First-principles data

ruthenium monoaluminide (Pm-3m), substrate-free layer, 0.75 nm thick, parallel to the (100) plane, 5 atomic layers, both faces Al-terminated, with 5.6 N atoms/nm² adsorbed in an ordered layer on the top face; r2SCAN (remark: the adsorbed layer is unstable against desorbing as molecules); N height above the topmost atom of the film: 0.56 angstrom; d_min(N_ads–Ru): 2.17 angstrom; d_min(N_ads–Al): 2.18 angstrom
nickel monoaluminide (Pm-3m), substrate-free layer, 0.72 nm thick, parallel to the (100) plane, 5 atomic layers, both faces Al-terminated, with 6.1 N atoms/nm² adsorbed in an ordered layer on the top face; r2SCAN; N height above the topmost atom of the film: 0.52 angstrom; d_min(N_ads–Al): 2.09 angstrom; d_min(N_ads–Ni): 2.12 angstrom